First-principles data

a-InZnO (In:Zn = 2:1), O atom (of those within 4 Å) whose 1s level changes most at an O vacancy holding one H (charge +1) | HSE06 ΔSCF on r2SCAN geometries (remark: not checked against measurements; a learned potential made the glass; without the cell's charged background, about 0.2 eV higher per unit of positive charge; some sites include a lasting rearrangement of the glass) | core-level O 1s binding-energy shift (relative to its element's mean in the defect-free film, mean over 6 sites): 0.11 eV | core-level O 1s binding-energy shift (relative to its element's mean in the defect-free film, lowest of 6 sites): -0.29 eV | core-level O 1s binding-energy shift (relative to its element's mean in the defect-free film, highest of 6 sites): 0.62 eV
InGaZnO4 (amorphous, quench rate = 270 K/ps), O atom (neighbours Zn at 1.99 Å (which has 4 O), Zn at 2.03 Å (4 O), Ga at 2.09 Å (5 O), In at 2.19 Å (6 O); 3.19 Å from the defect) at an O vacancy holding two H (charge 0; as two H on metals; the missing O was bonded to 1 In, 1 Ga and 2 Zn; nearest metals Ga at 1.9 Å, Zn at 2.1 Å, Zn at 3.1 Å, In at 3.3 Å and In at 3.4 Å) | r2SCAN ΔSCF (remark: not checked against measurements; a learned potential made the glass; includes a lasting rearrangement of the glass) | core-level O 1s binding-energy shift (relative to its element's mean in the defect-free film): 0.24 eV
amorphous 4:2:3 indium-gallium-zinc oxide, O atom (neighbours Zn at 2.09 Å (which has 3 O), In at 2.12 Å (5 O), In at 2.15 Å (6 O), In at 2.20 Å (6 O); 2.58 Å from the defect) at an O vacancy holding one H (charge +1; as H on metal; the missing O was bonded to 1 In, 1 Ga and 2 Zn; nearest metals Zn at 1.8 Å, Zn at 2.1 Å, In at 2.5 Å, Ga at 2.9 Å and Zn at 3.4 Å) | LAK ΔSCF on r2SCAN geometries (remark: not checked against measurements; a learned potential made the glass; without the cell's charged background, about 0.2 eV higher per unit of positive charge) | core-level O 1s binding-energy shift (relative to its element's mean in the defect-free film): 0.12 eV
monoclinic HfO2(-111) hydroxylated to 2.3 bridged and 2.3 terminal OH groups/nm², O atom (bonded to Ru; one of 2 alike) of intact adsorbed RuO4, adsorbed at a surface density of 0.76 × 10¹⁴ per cm² | r2SCAN ΔSCF on r2SCAN+rVV10 geometries (remark: not checked against measurements; less sure, as electrons probably drifted into a level that the hole pulls down) | core-level O 1s binding-energy shift (relative to O bonded to Ru in gaseous RuO4): -3.16 eV | final-state (screening) part of the O 1s shift (relative to O bonded to Ru in gaseous RuO4): -2.46 eV
amorphous In-Ga-Zn oxide (In:Ga:Zn = 1:3:6), O atom (neighbours Ga at 1.83 Å (which has 4 O), Zn at 2.05 Å (5 O), Zn at 2.06 Å (4 O), In at 2.20 Å (6 O); 3.7 Å from the defect) at an O vacancy holding one H (charge +1; as H on metal; the missing O was bonded to 2 In, 1 Ga and 1 Zn; nearest metals In at 1.8 Å, Zn at 2.2 Å, Ga at 2.2 Å, In at 2.5 Å and Zn at 3.4 Å) | LAK ΔSCF on r2SCAN geometries (remark: not checked against measurements; a learned potential made the glass; includes a lasting rearrangement of the glass; without the cell's charged background, about 0.2 eV higher per unit of positive charge) | core-level O 1s binding-energy shift (relative to its element's mean in the defect-free film): 0.15 eV
SiO2 on Si(001) (model 2), O atom (bonded to 2 Si at 1.67 to 1.68 Å with an angle of 142°; 2.9 Å from the defect's centre; 2.0 Å into the Si from the interface) at a regular Si-Si bond with added 2 H (charge 0; 1.3 Å into the Si from the interface) in a stack | HSE06 ΔSCF (remark: atoms' shifts narrowly missed their lab check; one small model of the interface; atoms move off their sites; the named bond stays whole, and another breaks; includes this model's interface dipole) | core-level O 1s binding-energy shift (relative to the mean line inside the amorphous SiO2 without the defect): -1.51 eV
non-crystalline Al2O3 layer over a non-crystalline InGaZnO4 underlayer, O atom (bonded to 1 Ga at 1.91 Å, 2 Zn at 2.02 to 2.27 Å and 1 In at 2.25 Å; 2.4 Å from the defect's centre; 5.1 Å into the amorphous InGaZnO4 from the interface) at an O vacancy (charge 0; 6.4 Å into the amorphous InGaZnO4 from the interface) in a stack | PBEsol ΔSCF on HSE06 geometries (remark: atoms' shifts narrowly missed their lab check; one small model of the interface) | core-level O 1s binding-energy shift (relative to the mean line inside the amorphous InGaZnO4 without the defect): 0.26 eV | initial-state part of the O 1s shift (relative to the mean line inside the amorphous InGaZnO4 without the defect): 0.45 eV | final-state (screening) part of the O 1s shift (relative to the mean line inside the amorphous InGaZnO4 without the defect): -0.19 eV
o-phase Hf0.5Zr0.5O2(100) on an amorphous Al2O3 layer, O atom (bonded to 3 Al at 1.76 to 1.85 Å; 4.7 Å into the amorphous Al2O3 from the interface) in a stack | PBEsol ΔSCF on HSE06 geometries (remark: atoms' shifts narrowly missed their lab check; one small model of the interface; the alloy is an ordered stand-in; includes this model's interface dipole) | core-level O 1s binding-energy shift (relative to the mean line inside the orthorhombic Hf0.5Zr0.5O2): 1.40 eV | initial-state part of the O 1s shift (relative to the mean line inside the orthorhombic Hf0.5Zr0.5O2): 0.14 eV | final-state (screening) part of the O 1s shift (relative to the mean line inside the orthorhombic Hf0.5Zr0.5O2): 1.26 eV
amorphous Al2O3 on amorphous InGaZn4O7, O atom (bonded to 1 Ga at 1.88 Å, 2 Zn at 1.99 to 2.13 Å and 1 Al at 2.04 Å; 2.9 Å from the defect's centre; 2.1 Å into the amorphous InGaZn4O7 from the interface) at N on O's site with added H (charge 0; 1.7 Å into the amorphous InGaZn4O7 from the interface) in a stack | r2SCAN ΔSCF on HSE06 geometries (remark: atoms' shifts narrowly missed their lab check; one small model of the interface; a lower structure may be missing) | core-level O 1s binding-energy shift (relative to the same atom without the defect): -0.15 eV
bare TiN(100), O atom (in OH; bonded to H, and to Ti of the surface; donating an H bond to O; one of 2 alike) of reacted H2O2 (split into 2 × OH (on Ti)), coverage 0.86 per nm² | RPBE ΔSCF on r2SCAN+rVV10 geometries (remark: not checked against measurements; other products may be lower) | core-level O 1s binding-energy shift (relative to O bonded to H and O in gaseous H2O2, after adding the adsorbate-free surface's work function): -7.68 eV
A-type lanthana, tin-for-lanthanum substitution (Sn(La)), charge +1, on the O site with 4 La at 2.37 to 2.45 Å, atom: O with 1 Sn at 2.19 Å and 4 La at 2.61 to 2.86 Å, 2.2 Å from the defect | HSE06 ΔSCF on r2SCAN geometries (remark: such values missed their lab check) | core-level O 1s binding-energy shift (relative to the same site in the perfect crystal): 0.54 eV | core-level O 1s binding-energy shift (relative to the mean over O's sites in the perfect crystal): 0.28 eV
amorphous 2:1:1 indium-gallium-zinc oxide, O atom (of a hydroxyl; neighbours In at 2.22 Å (which has 5 O), In at 2.30 Å (6 O), In at 2.45 Å (6 O); H at 0.986 Å; 0.99 Å from the defect) at interstitial H (charge +1; as a hydroxyl; nearest metals In at 2.6 Å, Ga at 2.6 Å, In at 2.6 Å, Ga at 2.6 Å and In at 2.9 Å) | LAK ΔSCF on r2SCAN geometries (remark: a learned potential made the glass; includes a lasting rearrangement of the glass; without the cell's charged background, about 0.2 eV higher per unit of positive charge) | core-level O 1s binding-energy shift (relative to its element's mean in the defect-free film): 1.40 eV
SiO2 (amorphous, 4.1 surface OH per nm²), O atom (in a molecule with no bond to the surface; bonded to C; accepting 2 H bonds from O) of intact adsorbed acetone, adsorbed at a surface density of 0.69 × 10¹⁴ per cm² | r2SCAN ΔSCF on r2SCAN+rVV10 geometries (remark: not checked against measurements; one small patch, and a learned potential made the glass; the surface is metastable, as it has a lower form; at best metastable, as a reacted form is lower) | core-level O 1s binding-energy shift (relative to O bonded to C in gaseous acetone): 0.76 eV | initial-state part of the O 1s shift (relative to O bonded to C in gaseous acetone): 1.76 eV | final-state (screening) part of the O 1s shift (relative to O bonded to C in gaseous acetone): -1.00 eV
amorphous 1:2:1 indium-gallium-zinc oxide, O atom (neighbours Ga at 1.80 Å (which has 4 O), In at 2.05 Å (6 O), In at 2.26 Å (5 O)), non-defective cell, melt-quench realization 4 | LAK ΔSCF on r2SCAN geometries (remark: not checked against measurements; a learned potential made the glass) | core-level O 1s binding-energy shift (relative to its element's mean in the defect-free film): -0.41 eV
amorphous 2:2:1 indium-gallium-zinc oxide, O atom (neighbours Ga at 1.87 Å (which has 4 O), Ga at 1.95 Å (5 O), In at 2.16 Å (5 O), Zn at 2.24 Å (6 O)), non-defective cell, melt-quench realization 3 | LAK ΔSCF on r2SCAN geometries (remark: not checked against measurements; a learned potential made the glass) | core-level O 1s binding-energy shift (relative to its element's mean in the defect-free film): 0.58 eV
amorphous In-Ga-Zn oxide (In:Ga:Zn = 1:4:1), O atom (of a hydroxyl; neighbours Ga at 1.92 Å (which has 5 O), Ga at 2.04 Å (5 O), In at 2.55 Å (6 O); H at 0.991 Å; 0.99 Å from the defect) at interstitial H (charge -1; as a hydroxyl; nearest metals Ga at 2.4 Å, Ga at 2.5 Å, In at 2.6 Å, Ga at 2.7 Å and In at 2.9 Å) | LAK ΔSCF on r2SCAN geometries (remark: a learned potential made the glass; metals trap two of the electrons, and in HSE06 such forms are almost never as stable as charge +1; includes a lasting rearrangement of the glass; without the cell's charged background, about 0.2 eV higher per unit of positive charge) | core-level O 1s binding-energy shift (relative to its element's mean in the defect-free film): 1.50 eV
non-crystalline HfO2 layer over a non-crystalline InGa3Zn2O8 underlayer, O atom (bonded to 1 H at 0.97 Å, 1 Ga at 1.84 Å and 1 In at 2.19 Å; bonded to the added H; 2.3 Å into the amorphous InGa3Zn2O8 from the interface) at C on O's site with added H (charge +4; spin moment 1 μB; 1.0 Å into the amorphous InGa3Zn2O8 from the interface) in a stack | PBEsol ΔSCF on HSE06 geometries (remark: atoms' shifts narrowly missed their lab check; one small model of the interface; the mean of any spin-split line; includes a wider rearrangement of the stack; atoms move off their sites; a lower structure may be missing) | core-level O 1s binding-energy shift (relative to the mean line inside the amorphous InGa3Zn2O8 without the defect): 2.04 eV
a-InZnO (In:Zn = 1:2), O atom (of those within 4 Å) whose 1s level changes most at interstitial H (charge -1) | LAK ΔSCF on r2SCAN geometries (remark: not checked against measurements; a learned potential made the glass; without the cell's charged background, about 0.2 eV higher per unit of positive charge; some sites may ionize in a larger cell; some sites aren't minima in HSE06; some sites include a lasting rearrangement of the glass; most sites probably have a lower form) | core-level O 1s binding-energy shift (relative to its element's mean in the defect-free film, mean over 8 sites): -0.10 eV | core-level O 1s binding-energy shift (relative to its element's mean in the defect-free film, lowest of 8 sites): -0.51 eV | core-level O 1s binding-energy shift (relative to its element's mean in the defect-free film, highest of 8 sites): 0.33 eV
amorphous 1:1:4 indium-gallium-zinc oxide, O atom (neighbours Ga at 1.81 Å (which has 4 O), Ga at 1.87 Å (4 O), Zn at 1.99 Å (4 O); 3.89 Å from the defect) at interstitial H (charge -1; as H on metal; nearest metals Zn at 1.6 Å, Zn at 1.7 Å, Zn at 2.9 Å, Ga at 3.2 Å and In at 3.5 Å) | LAK ΔSCF on r2SCAN geometries (remark: not checked against measurements; a learned potential made the glass; usually not the lowest form at this charge; includes a lasting rearrangement of the glass; without the cell's charged background, about 0.2 eV higher per unit of positive charge) | core-level O 1s binding-energy shift (relative to its element's mean in the defect-free film): 0.86 eV
a-InGaO (In:Ga = 3:1), O atom (neighbours Ga at 1.81 Å (which has 4 O), In at 2.04 Å (5 O), In at 2.22 Å (6 O); 2.91 Å from the defect) at an O vacancy holding one H (charge -1; as H on metal; the missing O was bonded to 1 In and 2 Ga; nearest metals Ga at 1.8 Å, In at 2.0 Å, Ga at 2.7 Å, Ga at 3.0 Å and Ga at 3.5 Å) | LAK ΔSCF on r2SCAN geometries (remark: not checked against measurements; a learned potential made the glass; it may ionize in a larger cell; metals trap two of the electrons, and in HSE06 such forms are almost never as stable as charge +1; without the cell's charged background, about 0.2 eV higher per unit of positive charge) | core-level O 1s binding-energy shift (relative to its element's mean in the defect-free film): -0.32 eV
F-terminated amorphous Al2O3 (7.2 F nm⁻²), O atom (bonded to H and C; donating an H bond to F) of intact adsorbed HCOOH, adsorbed at a surface density of 0.90 × 10¹⁴ per cm² | PBEsol ΔSCF on r2SCAN+rVV10 geometries (remark: not checked against measurements; one small patch, and a learned potential made the glass; the surface is metastable, as it has a lower form; less sure, as electrons probably drifted into a level that the hole pulls down) | core-level O 1s binding-energy shift (relative to O bonded to H and C in gaseous HCOOH): 0.53 eV
a-GaZnO (Ga:Zn = 1:1), O atom (neighbours Ga at 1.89 Å (which has 5 O), Ga at 1.89 Å (4 O), Ga at 2.00 Å (4 O); 3.71 Å from the defect) at an O vacancy holding two H (charge 0; as two H on metals; the missing O was bonded to 2 Ga and 1 Zn; nearest metals Ga at 1.8 Å, Zn at 1.9 Å, Ga at 2.2 Å, Zn at 3.2 Å and Ga at 3.2 Å) | LAK ΔSCF on r2SCAN geometries (remark: not checked against measurements; a learned potential made the glass) | core-level O 1s binding-energy shift (relative to its element's mean in the defect-free film): 0.19 eV
HfO2-covered Ge(001), O atom (bonded to 2 Hf at 1.97 to 2.03 Å with an angle of 111°; 1.2 Å into the amorphous HfO2 from the interface) in a stack | r2SCAN ΔSCF on HSE06 geometries (remark: atoms' shifts narrowly missed their lab check; one small model of the interface) | core-level O 1s binding-energy shift (relative to the mean line inside the amorphous HfO2): -1.09 eV
bare (010) surface of NiSi (space group Pnma, b < a and b < c), O atom (bonded to Mo, and to Si of the surface) of intact adsorbed MoOCl4, adsorbed at a surface density of 0.89 × 10¹⁴ per cm² | RPBE ΔSCF on r2SCAN+rVV10 geometries (remark: not checked against measurements; the thin slab distorts; the surface is metastable, as it has a lower form; at best metastable, as a reacted form is lower) | core-level O 1s binding-energy shift (relative to O bonded to Mo in gaseous MoOCl4, after adding the adsorbate-free surface's work function): -3.83 eV
(2×2)-O_fcc/Ir(111) at θ_O = 0.25, O atom (bonded to H and O, and to Ir of the surface; donating an H bond to O) of intact adsorbed H2O2, adsorbed at a surface density of 0.98 × 10¹⁴ per cm² | PBEsol ΔSCF on r2SCAN+rVV10 geometries (remark: not checked against measurements; at best metastable, as a reacted form is lower) | core-level O 1s binding-energy shift (relative to O bonded to H and O in gaseous H2O2, after adding the adsorbate-free surface's work function): -2.03 eV
amorphous Ga-Zn oxide (Ga:Zn = 5:1), O atom (of a hydroxyl; neighbours Ga at 1.88 Å (which has 4 O), Ga at 2.00 Å (5 O); H at 0.975 Å; 0.97 Å from the defect) at interstitial H (charge -1; as a hydroxyl; nearest metals Ga at 2.4 Å, Ga at 2.6 Å, Ga at 2.6 Å, Ga at 2.8 Å and Zn at 2.8 Å) | LAK ΔSCF on r2SCAN geometries (remark: a learned potential made the glass; it may ionize in a larger cell; metals trap two of the electrons, and in HSE06 such forms are almost never as stable as charge +1; includes a lasting rearrangement of the glass; without the cell's charged background, about 0.2 eV higher per unit of positive charge) | core-level O 1s binding-energy shift (relative to its element's mean in the defect-free film): 1.69 eV
distorted form of the adsorbate-free c-TaN(100) surface, O atom (bonded to Ta of the surface) of reacted O3 (split into 3 × O (on Ta)), adsorbed at a surface density of 0.65 × 10¹⁴ per cm² | PBEsol ΔSCF on r2SCAN+rVV10 geometries (remark: not checked against measurements; the thin slab distorts; the surface is metastable, as it has a lower form; the slab is probably too thin, so it may be 0.4 eV off; other products may be lower) | core-level O 1s binding-energy shift (relative to O bonded to O in gaseous O3, after adding the adsorbate-free surface's work function): -8.28 eV
amorphous In-Ga oxide (In:Ga = 1:5), O atom (neighbours Ga at 1.83 Å (which has 4 O), Ga at 1.90 Å (4 O), Ga at 2.01 Å (4 O); 2.27 Å from the defect) at an O vacancy holding one H (charge +1; as H on metal; the missing O was bonded to 3 Ga; nearest metals Ga at 1.8 Å, Ga at 1.8 Å, Ga at 2.2 Å, Ga at 3.5 Å and Ga at 3.9 Å) | r2SCAN ΔSCF (remark: not checked against measurements; a learned potential made the glass; without the cell's charged background, about 0.2 eV higher per unit of positive charge) | core-level O 1s binding-energy shift (relative to its element's mean in the defect-free film): 0.41 eV
amorphous Ga2O3, O atom (of a hydroxyl; neighbours Ga at 1.94 Å (which has 5 O), Ga at 1.97 Å (5 O); H at 0.968 Å; 0.97 Å from the defect) at interstitial H (charge +1; as a hydroxyl; nearest metals Ga at 2.4 Å, Ga at 2.5 Å, Ga at 3.0 Å, Ga at 3.3 Å and Ga at 3.4 Å) | LAK ΔSCF on r2SCAN geometries (remark: a learned potential made the glass; without the cell's charged background, about 0.2 eV higher per unit of positive charge) | core-level O 1s binding-energy shift (relative to its element's mean in the defect-free film): 1.85 eV
nitrided SiO2 on the (0001) and (000-1) faces of 4H-SiC, O atom (bonded to 2 Si at 1.63 to 1.64 Å with an angle of 155°; 2.6 Å from the defect's centre; 5.4 Å into the amorphous SiO2 from the interface at the Si face (0001) of 4H-SiC) at an O vacancy (charge 0; 4.6 Å into the amorphous SiO2 from the interface at the Si face (0001) of 4H-SiC) in a stack | HSE06 ΔSCF (remark: atoms' shifts narrowly missed their lab check; one small model of the interface) | core-level O 1s binding-energy shift (relative to the same atom without the defect): -0.29 eV
bixbyite indium(III) oxide, gold-for-indium substitution (Au(In)), charge 0, on the In site with 6 O at 2.13 to 2.23 Å, atom: O with 3 In at 2.05 to 2.11 Å and 1 Au at 2.63 Å, 2.6 Å from the defect | PBEsol ΔSCF on r2SCAN geometries (remark: such values missed their lab check) | core-level O 1s binding-energy shift (relative to the perfect crystal): -0.64 eV
a-GaZnO (Ga:Zn = 1:2), O atom (neighbours Zn at 1.94 Å (which has 4 O), Zn at 2.03 Å (4 O), Ga at 2.08 Å (5 O), Zn at 2.17 Å (4 O); 3.08 Å from the defect) at an O vacancy holding one H (charge +1; as H on metal; the missing O was bonded to 2 Ga and 2 Zn; nearest metals Ga at 1.7 Å, Zn at 2.5 Å, Zn at 2.7 Å, Zn at 3.4 Å and Ga at 3.6 Å) | HSE06 ΔSCF on r2SCAN geometries (remark: not checked against measurements; a learned potential made the glass; includes a lasting rearrangement of the glass; without the cell's charged background, about 0.2 eV higher per unit of positive charge) | core-level O 1s binding-energy shift (relative to its element's mean in the defect-free film): 0.04 eV